First-principles data

Crystal; Symmetry; Case; Functional; Remark; Result
an O vacancy with added 2 H near the interface of amorphous Al2O3 on amorphous InGaZnO4; -; 1.2 Å into the amorphous Al2O3 from interface 1; HSE06; "one site in one model; includes a wider rearrangement of the stack; not checked against measurements"; binding energy of 2 H relative to free atoms (positive = bound), in charge state 0 before and after 3.24 eV
R-type MoS2 homobilayer with AbA AbA stacking; -; at -1% biaxial strain, sites lettered from the bottom, anions in capitals; optB86b-vdW; "not checked against measurements; sensitive to the choice of valence shells"; "stacking energy relative to AbA BcB 66.18 meV per unit cell; spacing of the atomic planes bounding the van der Waals gap 3.642 Å"
freestanding (110)-oriented ZrO2 thin film 8 cation layers thick, cut from the ferroelectric orthorhombic Pca2_1 phase; -; polar axis c, with 1 × (O replaced by NH) on each face per 37 Å² cell; r2SCAN+rVV10; not checked against measurements; "mean cation–anion bond length in cation layer 1 (numbered from the surface, average of the two faces) 2.090 Å; mean cation–anion bond length in cation layer 2 (numbered from the surface, average of the two faces) 2.143 Å; mean cation–anion bond length in cation layer 3 (numbered from the surface, average of the two faces) 2.146 Å; mean cation–anion bond length in cation layer 4 (numbered from the surface, average of the two faces) 2.147 Å"
the reaction RuO(C6H6)* → Ru(C6H6)* + O* on Ru(10-15); -; -; harmonic transition-state theory on r2SCAN+rVV10//rev-vdW-DF2; "the same calculation in rev-vdW-DF2 missed its lab check on barriers; the barrier may be too low, as DFT didn't follow the whole path"; log10 of the reverse rate constant in s⁻¹ at 300 °C, per site at unit coverages 5.0
Ti at the Σ5 (001) twist GB in fcc Cu; -; one solute atom per 0.64 nm²; r2SCAN; not checked against measurements; E(solute at its as-cleaved free-surface site) − E(solute on a substitutional site in bulk Cu) 0.24 eV
isolated Al atom on a suspended pristine 1H-MoSe2 monolayer; -; where it lands, in a periodic sheet of 81 atoms; HSE06+rVV10 on r2SCAN+rVV10 geometries; the spin state depends on the k-mesh; "HOMO level, with the atom-side vacuum level as zero -4.12 eV; absolute LUMO level on the vacuum scale, atom side -3.75 eV"
a-SiO2 with a surface OH coverage of 4.1 per nm²; -; "reaction O-H* + HfCl4 → O-HfCl3* + HCl at a full inhibitor layer of bis(dimethylamino)dimethylsilane (bound by SiMe2(NMe2)2 + H* → SiC4H12N* + C2H7N; 2.1 per nm²), less one molecule per cell,, 1.45 nm² cell"; rev-vdW-DF2//r2SCAN+rVV10; "not checked against measurements; one patch of a glass that a learned potential made; the reference layer relaxed to a lower form; the slab has a lower form"; reaction energy to the fully separated products, referenced to the separated reactants -0.35 eV
antipolar orthorhombic (Pbca) ZrO2 with Y on 12.5% of the cation sites and Nb on 12.5% of the cation sites; -; stress-free, one quasi-random Zr24Y4Nb4O64 cell; r2SCAN+rVV10; -; "mean Bader charge on Y atoms 2.25 e; mean Bader charge on Zr atoms 2.69 e; mean Bader charge on Nb atoms 2.88 e; mean Bader charge on O atoms -1.33 e"
low-density a-InGaZnO4 model with ρ = 4.75 g·cm⁻³; -; "O atom (bonded to 1 In, 1 Ga and 1 Zn; 1.99 Å from the defect) at interstitial H (charge +1; as a hydroxyl; nearest metals Zn at 2.4 Å, Zn at 2.4 Å, Ga at 2.7 Å, In at 2.9 Å and Zn at 3.4 Å)"; LAK on r2SCAN geometries; "such values missed their lab check; a learned potential made the glass"; C_Q (e²qQ/h) of ¹⁷O -2.88 MHz
first transition state in the aqueous oxidation of the Ge-Ge bond of Ge(GeH3)(SiH3)(OH)-GeH3 (a cluster model of SiGe) by H2O2; -; "3 further explicit waters, etchant at 1 mol/L, multistep oxidation; at this point: Ge-O forms and 3 H transfers"; ωB97M-V/SMD//B3LYP-D4; -; "Wiberg bond index (WBI) for the Ge-Ge bond to the departing group 0.97; IAO charge on the central Ge atom 0.42 e; partial charge on the leaving germanium from intrinsic atomic orbital analysis 0.28 e; forming-bond Ge–O Wiberg index 0.17"
NiAl (nickel monoaluminide); Pm-3m, no. 221; free-standing 0.61 nm thick (110) film, 3 atomic layers; r2SCAN; -; electronic density of states at the Fermi energy, N(EF) 0.492 states/(eV atom)
an isolated pair of neutral Ca and Br atoms; -; lowest electronic state found, head-on collision, by centre-of-mass energy; scalar-relativistic CCSD(T); not checked against measurements; "distance of closest approach r0 at E = 1 eV 1.926 Å; distance of closest approach r0 at E = 3 eV 1.841 Å; distance of closest approach r0 at E = 10 eV 1.651 Å; distance of closest approach r0 at E = 30 eV 1.390 Å; distance of closest approach r0 at E = 100 eV 1.064 Å; distance of closest approach r0 at E = 300 eV 0.795 Å"
diffusion of the interstitial H along the Σ3 (112)[1-10] symmetric tilt grain boundary in CsCl-type IrAl; -; -; RPBE; not checked against measurements; segregation energy relative to the same defect in bulk IrAl (negative = favourable) -0.93 eV
parallel two-layer InSe with the top layer sliding from BccB to CaaC over an AbbA bottom layer; -; at +4% biaxial strain, sites lettered from the bottom, anions in capitals; rev-vdW-DF2; not checked against measurements; "in-plane lattice parameter a constrained to the monolayer value with the stated strain applied 4.196 Å; change in the electrostatic potential step (top vacuum minus bottom vacuum) -46.5 mV; 2D ferroelectric polarization (half the magnitude of the out-of-plane dipole change per area on switching) 0.206 pC/m; monolayer 2D elastic constant C11 39.4 N/m; monolayer 2D elastic constant C12 7.1 N/m"
gaseous SnI4; -; name: tin tetraiodide; ωB97M-V//ωB97X-D3(BJ); "not checked against measurements; probably a little low, as the bonds to iodine come out too short"; "EA (vertical) 1.76 eV; VDE (anion) 2.97 eV"
Al(N(CH3)2)(CH3) on the Al/Sc-terminated Al3Sc(111) surface; -; -; RPBE//rev-vdW-DF2; the same calculation in rev-vdW-DF2 missed its lab check; E_f (vs. Al(s), CH4(g), NH3(g), H2(g)) 2.14 eV
vacancy left by removing one Al atom from the Al-terminated (111) surface of CsCl-type RhAl; -; ideal cut, lowest-energy termination; RPBE; "not checked against measurements; this ideal face wouldn't be stable in equilibrium"; ΔEf^eff vs. stoichiometric bulk at 300 °C 0.45 eV
hydrogen–rhenium neutral-atom pair in isolation; -; lowest electronic state found, classical scattering by the repulsive part of the potential, by centre-of-mass energy; scalar-relativistic LDA; not checked against measurements; "diffusion cross-section Q⁽¹⁾ at E = 100 eV 1.18 Å²; diffusion cross-section Q⁽¹⁾ at E = 300 eV 0.586 Å²; diffusion cross-section Q⁽¹⁾ at E = 1000 eV 0.227 Å²; diffusion cross-section Q⁽¹⁾ at E = 3000 eV 0.0841 Å²"
elementary step Al(Me-amd)I2* → AlI2* + Me-amd* on the Al/Co-terminated CoAl (110) facet; -; Me-amd: N,N'-dimethylacetamidinate; harmonic transition-state theory on rev-vdW-DF2; "this method missed its lab check on barriers; an adsorbate has partly split; close to its periodic image, so may depend on the cell's size; only an estimate, as no saddle converged; further bonds break past the saddle"; "log₁₀ of the forward rate constant kf (s⁻¹) at 200 °C -16.7; log₁₀ of the forward rate constant kf (s⁻¹) at 300 °C -11.9; log₁₀ of the forward rate constant kf (s⁻¹) at 400 °C -8.6"
gaseous AlMe(NH2)2; -; name: diamido(methyl)aluminium; ωB97X-D3(BJ); -; "internuclear separation R(Al–C) 1.950 Å; Al–N interatomic distance (central atom to ligand) 1.777 Å; C–Al–N interatomic angle 121 degrees; angle N-Al-N 119 degrees"
CHC adlayer on the Si-terminated TiSi(210) surface (b < c < a); -; 0.97 nm² cell; r2SCAN+rVV10//rev-vdW-DF2; "not checked against measurements; the surface itself rearranges"; "adsorbate formation energy averaged over the layer, 6.2 nm⁻², with chemical potentials set by CH4(g) and H2(g) 3.45 eV; adsorbate formation energy averaged over the layer, 7.2 nm⁻², with chemical potentials set by CH4(g) and H2(g) 3.59 eV; adsorbate formation energy averaged over the layer, 9.2 nm⁻², with chemical potentials set by CH4(g) and H2(g) 3.79 eV"
C-substituted Pbca ZrO2 (antipolar orthorhombic), C/(all cations) = 6.25%; -; stress-free, one quasi-random Zr30C2O64 cell; r2SCAN; not checked against measurements; energy relative to the polar orthorhombic Pca2_1 phase -1.0 meV per formula unit
beta-silicon nitride; P6_3/m, no. 176; interstitial hydrogen paired with interstitial oxygen (H(i)–O(i)), charge +1, C1 symmetry; r2SCAN; -; "H···A distance (A = nearest acceptor faced by the defect H, here N) 2.044 Å; O-H bond distance at the defect site 0.980 Å; total magnetic moment (spin contribution) 0 Bohr magnetons"
surface reaction cyclo[C(CHCH)CHCHCHCH](ads) → cyclo[C(CHCH)CCHCHCH](ads) + H(ads) on Rh(211); -; -; r2SCAN+rVV10//rev-vdW-DF2; "the same calculation in rev-vdW-DF2 missed its lab check; the slab's lower magnetic state isn't used"; forward activation barrier from the adsorbed reactant 0.49 eV